[PBE0-D3(BJ)//ωB97X-D3(BJ)] gas-phase dissociative electron attachment e⁻ + IrCp(CO)2 → IrCp(CO)⁻ + CO (remark: not checked against measurements): thermochemical threshold energy at 0 K = 1.54 eV
[transition-state theory on r²SCAN+rVV10] bare (0001) face of ruthenium, reaction Ru(C6H6)(chd) → C12H13Ru* + H* (by C-H scission; Ru(C6H6)(chd) = (benzene)(1,3-cyclohexadiene)ruthenium) at a full inhibitor layer of acetic acid (bound by AcOH → C2H3O2* + ½ H2; 7.6 per nm²), less one molecule per cell,, surface cell area 1.57 nm², p = 10 Pa (remark: not checked against measurements; assumes that the H is carried off; with estimated vibrations): log10 of the net rate per site in s⁻¹, ignoring competing reactions (150 °C) = -20.0, log10 of the net rate per site in s⁻¹, ignoring competing reactions (250 °C) = -16.4, log10 of the net rate per site in s⁻¹, ignoring competing reactions (350 °C) = -14.0
[transition-state theory on HSE06-D3(BJ)//r²SCAN+rVV10] a-TiO2 with an OH site density of 4.1 sites/nm², reaction O-H* + Ru(tmm)(CO)3 → O-Ru(CO)3(tmm·H)* (Ru(tmm)(CO)3 = tricarbonyl(trimethylenemethane)ruthenium) at a full inhibitor layer of butylphosphonic acid (bound by BuPO3H2 + OH* → PC4H10O3* + H2O; 3.4 per nm²), surface cell area 1.46 nm², p = 10 Pa (remark: not checked against measurements; from a constrained structure, not a true saddle; one patch of a glass that a learned potential made; the final products' energy is unknown; with estimated vibrations): log10 of the net rate per site in s⁻¹, ignoring competing reactions (150 °C) = -63.8, log10 of the net rate per site in s⁻¹, ignoring competing reactions (250 °C) = -51.8, log10 of the net rate per site in s⁻¹, ignoring competing reactions (350 °C) = -43.6
[rev-vdW-DF2//r²SCAN+rVV10] (111)-oriented silicon in which every top surface atom carries one H atom, etch step (*Si)GeH2F + HF(g) + H2O(g) → *SiH + GeH2F2(g) + H2O(g) (HF breaking the last Ge-Si back bond, with H2O as the proton's relay), periodic slab with a lateral area of 1.15 nm² (remark: r2SCAN+rVV10 missed its lab check on barriers): activation barrier (from the adsorbed state) = 1.85 eV, transition-state energy (relative to the separated reactants) = 0.94 eV, reverse barrier (from the adsorbed products) = 1.48 eV
[r²SCAN-D4//ωB97X-D3(BJ)] entrance-channel complex of the gas-phase NbF5 + CH3OH → Nb(CH3O)F4 + HF protolysis, S = 0 (remark: not checked against measurements): enthalpy at 298 K relative to the separated reactants = -92.3 kJ/mol
[ωB97M-V//ωB97X-D3(BJ)] gaseous NiCl2(PH3), name: dichloro(phosphine)nickel (remark: not checked against measurements): adiabatic ionization energy = 9.27 eV, vertical electron affinity = 2.27 eV, adiabatic electron affinity = 2.54 eV, anion vertical detachment energy = 2.83 eV
[r²SCAN+rVV10//rev-vdW-DF2] the reaction CH3C(C)OH* → CH3C(C)O* + H* on Ru/Si-terminated CsCl-type RuSi(110) (remark: not checked against measurements): reaction energy (each species adsorbed separately) = 0.05 eV
[r2SCAN] Pt interstitial in a-TaN, largest-void insertion with ionic relaxation, mean of the per-site values (remark: this method missed its lab check; a learned potential made the glass; other atoms move most in some hops; single hops understate the barrier to diffusion): barrier of the easiest single hop = 1.96 eV, solution energy at the easiest hop's saddle (against bulk Pt) = 2.54 eV